First-principles data

[HSE06 on r2SCAN geometries] amorphous form of InGaZnO4, In atom (neighbours O at 2.08, 2.12, 2.18, 2.19 and 2.24 Å; nearest metal Zn at 3.24 Å; 4.14 Å from the defect) at an O vacancy (charge +1; the missing O was bonded to 2 In, 1 Ga and 1 Zn; nearest metals In at 1.8 Å, In at 2.1 Å, Ga at 2.1 Å, Zn at 2.7 Å and In at 3.1 Å) (remark: not checked against measurements; a learned potential made the glass; this method's Ga and In couplings were 30 to 70% too small in two measured radicals; the isotropic part lacks core polarization): isotropic ¹¹⁵In HFCC = 76.7 MHz, ¹¹⁵In hyperfine coupling tensor principal component (smallest in magnitude) = 75.7 MHz, middle eigenvalue of the In-115 hyperfine matrix (ordered by magnitude) = 76.1 MHz, ¹¹⁵In hyperfine interaction along the principal axis of strongest coupling = 78.4 MHz
[r2SCAN+rVV10] Si in place of Hf at the 180° domain wall on (010) in polar orthorhombic (Pca21) HfO2, with the tetragonal pattern reversed and the polar layers in register, which is locally Pbca, at +1% biaxial strain across the polar axis, charge 0, defect at (0, 0, 0) of the non-polar parent's cell, one defect per 53 Å² of wall: shortest bond length of Si at its most favourable position at the domain wall = 1.73 Å, Bader partial charge of the silicon atom at its most favorable site at the domain wall = 3.29 e, d_min(Si) in the preferred domain = 1.72 Å, AIM charge of Si (Bader partitioning) in the domain of lowest energy = 3.29 e
[ωB97X-D3(BJ)] transition state of the gas-phase oxygen transfer Ir(acac) + N2O → IrO(acac) + N2, triplet path; acac: acetylacetonate: imaginary-mode wavenumber (magnitude) = 45 cm⁻¹, r(Ir–N) for the extra bond linking the two reactants = 1.97 Å, Mayer bond order of the additional Ir–N bond between the two reactants = 0.84, Σq_Hirshfeld (atoms of reactant 1) = 0.34 e, net spin population on the first reactant fragment = 0.99
[HSE06] oxygen vacancy near the a-ZrO2/a-Al2O3 interface, 1.1 Å into the amorphous Al2O3 from interface 2, at a site bonded to 2 Al + 1 Zr (remark: one site in one model; a lower structure may be missing; this method missed its lab check): effective correlation energy U_eff at charge state +1 = -0.51 eV
[r2SCAN+rVV10 on rescaled rev-vdW-DF2 geometries] O_Mo in MoSi2(10-11) (hexagonal, Si termination, site depth 1.7 Å), O relaxes off the site (remark: the same calculation in rev-vdW-DF2 missed its lab check on pure metals; metastable, as the impurity lies lower away from the site): substitution energy ΔE_sub (O reservoir: H2O gas minus H2, Mo reservoir: solid Mo) = 1.88 eV, segregation energy relative to the equivalent site 4.6 Å below the surface (negative if this site is favored) = -1.47 eV
[r2SCAN] a-In–Ga–Zn–O with cation ratio In:Ga:Zn = 5:1:6, O atom (bonded to 3 In and 1 Zn; 3.34 Å from the defect) at an O vacancy holding one H (charge +1; as H on metal; the missing O was bonded to 1 In, 1 Ga and 1 Zn; nearest metals Zn at 1.8 Å, Ga at 2.0 Å, In at 2.7 Å, Zn at 3.3 Å and Zn at 3.4 Å) (remark: such values missed their lab check; a learned potential made the glass; the sign means little, as η is near 1): ¹⁷O quadrupole coupling C_Q (eQV_zz/h) = 2.11 MHz, electric field gradient asymmetry parameter = 0.93
[transition-state theory on rev-vdW-DF2//r2SCAN+rVV10] bare Mo(110) slab, reaction HfCl4 → HfCl3* + Cl*, 1.12 nm² cell, gas at 10 Pa (remark: this method missed its lab check on sticking probabilities; an unconfirmed saddle; the product can fall back, so it assumes a further step that takes 1 s; the product is barely a minimum; with estimated vibrations): log10 of the net rate per site in s⁻¹ at 150 °C, ignoring competing reactions = -0.4, log10 of the net rate per site in s⁻¹ at 250 °C, ignoring competing reactions = -0.3, log10 of the net rate per site in s⁻¹ at 350 °C, ignoring competing reactions = -0.3, log10 of the net rate per site in s⁻¹ at 450 °C, ignoring competing reactions = -0.2
[PBEsol on r2SCAN geometries] TaC [Fm-3m], Mo solute, rich limits set by the pure elements or spontaneous vacancies, ignoring other compounds (remark: the same calculation in r2SCAN missed its lab check; this route is in doubt): activation energy for Ta-vacancy-mediated diffusion at equilibrium under Ta-rich conditions, referenced to the most stable site = 8.41 eV, equilibrium activation energy for diffusion by the Ta vacancy mechanism, relative to its most stable site (C-rich limit) = 7.98 eV
[RPBE on rescaled r2SCAN geometries] Al3Ti [I4/mmm], freestanding 1.14-nm-thick (112)-oriented thin film, D022 structure, 5 atomic layers, 300 K, current along [11-1] (remark: not checked against measurements; functionals differ widely on its moments): width-normalized ballistic conductance at ΔE_F = -0.2 eV = 7.33 G₀/nm, width-normalized ballistic conductance at ΔE_F = -0.1 eV = 6.21 G₀/nm, width-normalized ballistic conductance at ΔE_F = +0.1 eV = 7.35 G₀/nm, width-normalized ballistic conductance at ΔE_F = +0.2 eV = 5.98 G₀/nm
[RPBE//rev-vdW-DF2] decomposition of adsorbed SiH2OCH(CH2N(CH3)2)(CH3) to adsorbed SiHOCH(CH2N(CH3)2)(CH3) and adsorbed H over Cu(111): E_TS − E_IS, with the adsorbed reactant as initial state = 0.17 eV
[r2SCAN+rVV10] tetragonal P4mm KNbO3(001) slab between two TiC(001) contacts held at the same potential, 17 cation planes thick, ending in KO, rock-salt TiC strained to fit the film, abrupt single-domain model, at the interface that the polarization points away from (remark: not checked against measurements; the electrode is strained by up to 8.1%): density of atomic contacts across the interface between film-side O and electrode-side Ti = 6.3 per nm², minimum distance between O in the film and Ti in the electrode = 1.86 Å, avg. contact length, film O to electrode Ti = 1.86 Å, density of atomic contacts across the interface between film-side K and electrode-side Ti = 31.7 per nm², minimum distance between K in the film and Ti in the electrode = 3.12 Å, avg. contact length, film K to electrode Ti = 3.40 Å
[r2SCAN+rVV10//rev-vdW-DF2] iridium adatoms on the (211) face of iridium, 1.09 nm² cell (remark: not checked against measurements; at best metastable in rev-vdW-DF2; lies above a mixture of thinner and denser layers in rev-vdW-DF2): average formation energy per adsorbate with respect to solid Ir, 17.4 adsorbates/nm² = 0.30 eV